crystal; symmetry; case; functional; remark; result; measured
triclinic Ca₂Mn(PO₄)₂·2H₂O; P-1, No. 2; -; r2SCAN+U and HSE06; -; "electronic permittivity 2.71; ionic permittivity 5.35; refractive index 1.65; birefringence 0.020; reflectance below the gap 0.060; electronic polarisability 16.7 Å³ per formula unit"; refractive index = 1.644 (fairfieldite, at 589 nm, single tabulated value)
orthorhombic KCu₂VS₄; Ama2, No. 40; -; r²SCAN; -; "elastic constant (C11) 42.0 GPa; elastic constant (C12) 15.0 GPa; elastic constant (C13) 11.1 GPa; elastic constant (C22) 35.8 GPa; elastic constant (C23) 14.6 GPa; elastic constant (C33) 91.6 GPa"; -
monoclinic BaMg₂Ga₂N₄; Cm, No. 8; -; r²SCAN; -; "largest Pockels coefficient 3.77 pm/V; largest n3r 51.8 pm/V; largest n3r over the permittivity along the field 3.18 pm/V"; -
orthorhombic ScTi₂N₂; Immm, No. 71; -; r²SCAN; -; "vibrational free energy (50 K) 69 meV/atom; vibrational free energy (100 K) 68 meV/atom; vibrational free energy (200 K) 62 meV/atom; vibrational free energy (298 K) 49 meV/atom; vibrational free energy (600 K) -27 meV/atom; vibrational free energy (1000 K) -184 meV/atom"; -
orthorhombic Ca₃InP₃; Pnma, No. 62; free carriers (electrons); HSE06+SOC; -; "Seebeck coefficient at 600 K (doping 1e+18 per cm³) -516 μV/K; Seebeck coefficient at 600 K (doping 1e+19 per cm³) -321 μV/K; Seebeck coefficient at 600 K (doping 1e+20 per cm³) -145 μV/K; Seebeck coefficient at 600 K (doping 1e+21 per cm³) -32 μV/K"; -
hexagonal SnTa₃S₆; P6₃/mcm, No. 193; hole carriers; r2SCAN+SOC; The undoped crystal's own electrons and holes change the coefficient by 10 μV/K or more up to 10²¹ per cm³ at 300 K, up to 10²¹ at 600 K and up to 10²¹ at 900 K, and the second set's often at heavier doping and lower temperature too. Those values hang on the overlap, and on giving electrons and holes the same relaxation time. r2SCAN can close a real gap. HSE06 gives these bands no gap; "Seebeck coefficient at 900 K (doping 1e+18 per cm³) 32 μV/K; Seebeck coefficient at 900 K (doping 1e+19 per cm³) 32 μV/K; Seebeck coefficient at 900 K (doping 1e+20 per cm³) 31 μV/K; Seebeck coefficient at 900 K (doping 1e+21 per cm³) 25 μV/K"; -
monoclinic GaAlSe₃; Cc, No. 9; hole carriers; HSE06+SOC; -; "Seebeck coefficient at 300 K (doping 1e+18 per cm³) 556 μV/K; Seebeck coefficient at 300 K (doping 1e+19 per cm³) 361 μV/K; Seebeck coefficient at 300 K (doping 1e+20 per cm³) 188 μV/K; Seebeck coefficient at 300 K (doping 1e+21 per cm³) 67 μV/K"; -
trigonal Ca₂Ga₂O₂Se₃; P-3m1, No. 164; -; r2SCAN+rVV10; -; "rms displacement along one axis at 0 K (Ca) 0.049 Å; rms displacement along one axis at 0 K (Ga) 0.043 Å; rms displacement along one axis at 0 K (O) 0.062 Å; rms displacement along one axis at 0 K (Se) 0.042 Å"; -
tetragonal K₂AlF₅; P4/mmm, No. 123; hole carriers; HSE06+SOC; The holes are so heavy that they may hop rather than move in bands, which the calculation assumes; "Seebeck coefficient at 900 K (doping 1e+18 per cm³) 835 μV/K; Seebeck coefficient at 900 K (doping 1e+19 per cm³) 637 μV/K; Seebeck coefficient at 900 K (doping 1e+20 per cm³) 438 μV/K; Seebeck coefficient at 900 K (doping 1e+21 per cm³) 238 μV/K"; -
triclinic (C₄H₁₀N₂)(C₆H₆O₂); P-1, No. 2; -; r2SCAN and r2SCAN+rVV10; -; highest polar longitudinal frequency 3445 cm-1; -
LaGaIrO6; P-31c; -; r²SCAN; -; "nearest neighbours (Ir–O) 1.93 Å; nearest neighbours (Ga–O) 1.98 Å; nearest neighbours (La–O) 2.44 Å"; -
tetragonal BeCdSn₂As₄; I-42m, No. 121; 600 K; r2SCAN+rVV10; -; "frequency below which heat is carried (50%) 35 cm-1; frequency below which heat is carried (90%) 88 cm-1"; -
rhombohedral Rb₈I₄Br₃Cl; R-3m, No. 166; -; r2SCAN+rVV10; -; "vibrational free energy (50 K) 10 meV/atom; vibrational free energy (100 K) -1 meV/atom; vibrational free energy (200 K) -39 meV/atom; vibrational free energy (298 K) -90 meV/atom; vibrational free energy (600 K) -290 meV/atom; vibrational free energy (1000 K) -616 meV/atom"; -
tetragonal Zn₂SnSiAs₄; I-42m, No. 121; 300 K; r²SCAN; -; "cubic forces at classical thermal displacements percent of harmonic 17; four phonon percent of heat carrying phonons scattering 10; tunnelling percent of conductivity 1"; -
triclinic K₂CoCr₄O₁₄·2H₂O; P-1, No. 2; -; r2SCAN+U and HSE06; -; static dielectric constant 6; -
monoclinic BaSb₂; P2₁/m, No. 11; hole carriers; r2SCAN+SOC; The undoped crystal's own electrons and holes change the coefficient by 10 μV/K or more up to 10²⁰ per cm³ at 300 K, up to 10²⁰ at 600 K and up to 10²⁰ at 900 K, and the second set's often at heavier doping and lower temperature too. Those values, of which some even have their sign reversed, hang on the overlap, and on giving electrons and holes the same relaxation time. r2SCAN can close a real gap; "highest power factor over relaxation time (300 K) 5.4 ×10¹⁰ W/(m K² s); highest power factor over relaxation time (600 K) 11 ×10¹⁰ W/(m K² s); highest power factor over relaxation time (900 K) 12 ×10¹⁰ W/(m K² s)"; -